First-principles data

* a-In–Ga–Zn–O with cation ratio In:Ga:Zn = 2:1:1, O atom (bonded to 3 In and 1 Zn; 2.69 Å from the defect) at an O vacancy holding two H (charge +2; as one H on metal and a hydroxyl; the missing O was bonded to 3 In and 1 Zn; nearest metals Zn at 1.8 Å, In at 2.1 Å, In at 2.4 Å, In at 2.4 Å and Ga at 3.8 Å): LAK on r2SCAN geometries (remark: such values missed their lab check; a learned potential made the glass) ¹⁷O C_Q 2.54 MHz
* EI fragmentation Rh(SiH3)(CO)4 + e⁻ → [CO]⁺ + Rh(SiH3)(CO)3 + 2e⁻ (gas phase): B2GP-PLYP-D3(BJ)//ωB97X-D3(BJ) (remark: not checked against measurements) 0 K thermochemical threshold energy 15.06 eV